{"formula": "amorphous mixed oxide of indium, gallium and zinc in the atomic proportions 1:4:1", "case": "12 In atoms, defect-free quenched configuration #3", "xc": "r²SCAN", "remark": "such values missed their lab check, which had only other elements; a learned potential made the glass", "mean size of the quadrupole coupling C_Q of ¹¹⁵In (over all) [MHz]": 207, "mean size of the quadrupole coupling C_Q of ¹¹⁵In (over the 8 bonded to 5 O) [MHz]": 245, "mean size of the quadrupole coupling C_Q of ¹¹⁵In (over the 4 bonded to 6 O) [MHz]": 132}
{"formula": "amorphous In-Zn oxide (In:Zn = 5:1)", "case": "60 In atoms, defect-free, quenched sample 5", "xc": "HSE06 on r²SCAN geometries", "remark": "such values missed their lab check, which had only other elements; a learned potential made the glass", "mean size of the quadrupole coupling C_Q of ¹¹⁵In (over all) [MHz]": 214, "mean size of the quadrupole coupling C_Q of ¹¹⁵In (over the 26 bonded to 5 O) [MHz]": 226, "mean size of the quadrupole coupling C_Q of ¹¹⁵In (over the 32 bonded to 6 O) [MHz]": 197}
{"formula": "amorphous mixed oxide of indium, gallium and zinc in the atomic proportions 5:1:6", "case": "30 In atoms, defect-free quenched configuration #7", "xc": "HSE06 on r²SCAN geometries", "remark": "such values missed their lab check, which had only other elements; a learned potential made the glass", "mean size of the quadrupole coupling C_Q of ¹¹⁵In (over all) [MHz]": 203, "mean size of the quadrupole coupling C_Q of ¹¹⁵In (over the 15 bonded to 5 O) [MHz]": 221, "mean size of the quadrupole coupling C_Q of ¹¹⁵In (over the 13 bonded to 6 O) [MHz]": 180}
{"formula": "amorphous mixed oxide of indium, gallium and zinc in the atomic proportions 1:3:2", "case": "pristine structure", "xc": "r²SCAN", "remark": "such values missed their lab check, which had only other elements; a learned potential made the glass", "mean size of the quadrupole coupling C_Q of ¹¹⁵In (mean over 8 quenched samples) [MHz]": 208, "mean size of the quadrupole coupling C_Q of ¹¹⁵In (lowest of 8 quenched samples) [MHz]": 176, "mean size of the quadrupole coupling C_Q of ¹¹⁵In (highest of 8 quenched samples) [MHz]": 251, "scatter (1σ) of the mean size of the quadrupole coupling C_Q of ¹¹⁵In (over 8 quenched samples) [MHz]": 21}
{"formula": "a-In-Ga-O (cation ratio In:Ga = 1:2)", "case": "24 In atoms, defect-free quenched configuration #4", "xc": "HSE06 on r²SCAN geometries", "remark": "such values missed their lab check, which had only other elements; a learned potential made the glass", "mean size of the quadrupole coupling C_Q of ¹¹⁵In (over all) [MHz]": 217, "mean size of the quadrupole coupling C_Q of ¹¹⁵In (over the 10 bonded to 5 O) [MHz]": 224, "mean size of the quadrupole coupling C_Q of ¹¹⁵In (over the 13 bonded to 6 O) [MHz]": 210}
{"formula": "amorphous In-Ga-Zn oxide (In:Ga:Zn = 2:3:1)", "case": "24 In atoms, defect-free, quenched sample 8", "xc": "HSE06 on r²SCAN geometries", "remark": "such values missed their lab check, which had only other elements; a learned potential made the glass", "mean size of the quadrupole coupling C_Q of ¹¹⁵In (over all) [MHz]": 212, "mean size of the quadrupole coupling C_Q of ¹¹⁵In (over the 10 bonded to 5 O) [MHz]": 238, "mean size of the quadrupole coupling C_Q of ¹¹⁵In (over the 13 bonded to 6 O) [MHz]": 198}